DFT-PBEsol predicts that VPd6Au2 in C2/m (+1.5% shear strain between [001] and [010]) has a near-Fermi-level density of states (DOS, window half-width ≈ 0.2 eV) of 0.988 states/eV per atom, a spin polarisation of the electronic states near the Fermi level of 28.86 %, a largest atomic spin magnetic moment of 0.708 Bohr magnetons, a strain energy Es of 1.007 meV atom⁻¹ and a τ_shear of 1.451 GPa.
DFT-PBEsol predicts that Pd5SnPb in P4/mmm has a near-Fermi-level density of states (DOS, window half-width ≈ 0.2 eV) of 0.240 states/eV per atom.
DFT-PBEsol gives SrMnSb in P4/nmm (at 4.5 GPa) a near-Fermi-level density of states (DOS, window half-width ≈ 0.2 eV) of 0.932 states/eV per atom, a spin polarisation of the electronic states near the Fermi level of -72.67 %, a Voigt–Reuss–Hill shear modulus of 25.59 GPa, a Young's modulus (Voigt–Reuss–Hill average) of 68.22 GPa, an elastic tensor component C11 of 105.5 GPa and an elastic tensor component C12 of 36.96 GPa.
r2SCAN+SOC gives Zr3Ta3In2 in I4mm a near-Fermi-level density of states (DOS, window half-width ≈ 0.2 eV) of 0.753 states/eV per atom.